DFT results

formula, system, theory, remark, log10 of the prefactor of the reaction from the adsorbed state in s⁻¹ (250 °C), log10 of the rate constant of the reaction from the adsorbed state in s⁻¹ (250 °C)
pristine Mo(110), "reaction Ru(tmm)(CO)3 → Ru(tmm)(CO)2* + CO* (Ru(tmm)(CO)3 = tricarbonyl(trimethylenemethane)ruthenium), 1.12 nm² surface unit cell, gas-phase pressure of 10 Pa", transition-state theory on r2SCAN+rVV10, this method missed its lab check on sticking probabilities; a lower path may exist; the adsorbed molecule has a nearly broken bond, 13.5, 9.7
bare W(110), "reaction Hf(MeCp)2Me(OMe) → Hf(MeCp)2(OMe)* + Me* (Hf(MeCp)2Me(OMe) = methoxo(methyl)bis(methylcyclopentadienyl)hafnium) at a full inhibitor layer of butylphosphonic acid (bound by BuPO3H2 → PC4H10O3* + ½ H2; 5.4 per nm²), 1.48 nm² cell, gas at 10 Pa", transition-state theory on r2SCAN+rVV10, "not checked against measurements; a surface atom is drawn up, over an unknown barrier; from a constrained structure, not a true saddle; its electronic state is in doubt; the inhibitors move aside, over an unknown barrier; with estimated vibrations", 9.7, -104.2
amorphous Al2O3 with 7.2 OH/nm², "reaction Ta(NMe2)5 → Ta(NMe2)4* + NMe2* (Ta(NMe2)5 = pentakis(dimethylamido)tantalum), 1.11 nm² surface unit cell, gas-phase pressure of 10 Pa", transition-state theory on r2SCAN+rVV10, this method missed its lab check on sticking probabilities; a higher saddle may lie on the way; a lower path may exist; crowded by its periodic images; includes a rearrangement of the surface; one patch of a glass that a learned potential made; other bonds change too; the slab has a lower form; with estimated vibrations, 15.1, -12.4
amorphous HfO2 with 6.7 OH/nm², "reaction O-H* + HfCl4 → O-HfCl3* + HCl at a full inhibitor layer of HCOOH (bound by HCOOH + OH* → CHO2* + H2O; 6.7 per nm²), less one molecule per cell,, 1.19 nm² surface unit cell, gas-phase pressure of 10 Pa", transition-state theory on r2SCAN+rVV10, "not checked against measurements; from a constrained structure, not a true saddle; one patch of a glass that a learned potential made; with estimated vibrations", 13.1, -8.4
bare Ru(0001), "reaction Ta(NtBu)(NMe2)3 → Ta(NtBu)(NMe2)2* + NMe2* (Ta(NtBu)(NMe2)3 = (tert-butylimido)tris(dimethylamido)tantalum) at a full inhibitor layer of (dimethylamino)trimethylsilane (bound by SiMe3(NMe2) → SiC5H14N* + ½ H2; 1.9 per nm²), 1.57 nm² cell, gas at 10 Pa", transition-state theory on r2SCAN+rVV10, "not checked against measurements; from a constrained structure, not a true saddle; the inhibitors move aside, over an unknown barrier; with estimated vibrations", 9.3, -7.9
amorphous TiO2 with 4.1 OH per nm², "reaction O-[C4H12NSi]* + HfCl4 → O-HfCl3* + [C4H12NSi]Cl* at a full inhibitor layer of bis(dimethylamino)dimethylsilane (bound by SiMe2(NMe2)2 + H* → SiC4H12N* + C2H7N; 2.0 per nm²), 1.46 nm² cell, gas at 10 Pa", transition-state theory on r2SCAN+rVV10, not checked against measurements; one patch of a glass that a learned potential made; with estimated vibrations, 13.1, 2.8
"amorphous MoO3 with 4.1 OH per nm² (a model of molybdenum's native oxide), carrying the product of O-H* + MoO2Cl2 → O-MoO2Cl* + HCl", "reaction MoO2Cl* + H2 → MoHOCl(OH)*, 1.46 nm² surface unit cell, gas-phase pressure of 10 Pa", transition-state theory on r2SCAN+rVV10, not checked against measurements; one patch of a glass that a learned potential made; the precursor's own reaction is doubtful, 9.2, -4.5
pristine Cu(111), "reaction [C6H5S]* + Ru(EtCp)2 → EtCp* + [C6H5S]Ru(EtCp) (Ru(EtCp)2 = bis(ethylcyclopentadienyl)ruthenium) at a full inhibitor layer of benzenethiol (bound by PhSH → C6H5S* + ½ H2; 5.4 per nm²), less one molecule per cell,, 1.48 nm² surface unit cell, gas-phase pressure of 10 Pa", transition-state theory on r2SCAN+rVV10, "not checked against measurements; a higher saddle may lie on the way; an inhibitor lifts off the surface, over an unknown barrier; from a constrained structure, not a true saddle; with estimated vibrations", 13.9, -16.2
bare TiN(100), "reaction Et2S → C4H9S* + H* (by C-H scission, on the surface's metal atoms; Et2S = diethyl sulfide), 1.16 nm² cell, gas at 10 Pa", transition-state theory on r2SCAN+rVV10, this method missed its lab check on sticking probabilities; with estimated vibrations, 14.3, -0.4
amorphous SiO2 with 4.1 OH/nm², "reaction O-H* + Hf(MeCp)2Me(OMe) → O-Hf(MeCp)2Me* + MeOH (Hf(MeCp)2Me(OMe) = methoxo(methyl)bis(methylcyclopentadienyl)hafnium) at a full inhibitor layer of trimethoxy(propyl)silane (bound by Si(nPr)(OMe)3 + H* → SiC5H13O2* + CH4O; 2.8 per nm²), 1.45 nm² surface unit cell, gas-phase pressure of 10 Pa", transition-state theory on r2SCAN+rVV10, "not checked against measurements; from a constrained structure, not a true saddle; one patch of a glass that a learned potential made; the slab has a lower form; with estimated vibrations", 10.1, -30.0
a-Si3N4 substrate with 4.3 NH2 and 4.3 NH per nm² after the Mo(cht)(CO)3 precursor has reacted to give surface-bound Mo(cht)(CO)2 and free CO, "reaction Mo(cht)(CO)2* + H2 → MoH(CO)2(cht·H)*, 1.16 nm² surface unit cell, gas-phase pressure of 10 Pa", transition-state theory on r2SCAN+rVV10, not checked against measurements; a lower path may exist; its edge-sharing tetrahedra may be unusually reactive; one patch of a glass that a learned potential made; the slab has a lower form, 10.6, -0.6
"native cobalt oxide, modelled as wurtzite CoO(0001) with 5.7 bridging OH/nm²", "reaction HfCl4 → HfCl3* + Cl* at a full inhibitor layer of acetic acid (bound by AcOH + OH* → C2H3O2* + H2O; 5.7 per nm²), 1.40 nm² surface unit cell, gas-phase pressure of 10 Pa", transition-state theory on r2SCAN+rVV10, not checked against measurements; an unconfirmed saddle; with estimated vibrations, 13.1, 4.3